Crystal; Case; Method; Remark; Isotropic ³¹P hyperfine coupling a [MHz]; Axial ³¹P hyperfine coupling b (A∥ = a + 2b) [MHz]
InP; N–O complex (N_P–O_P), charge 0, spin 1/2, about Cs symmetry, nucleus: P with 4 In at 2.55 to 2.63 Å, 2.63 Å from the atom with the most spin, mean of 2 alike; hybrid DFT (HSE06); the isotropic part lacks core polarization; 175; 21.0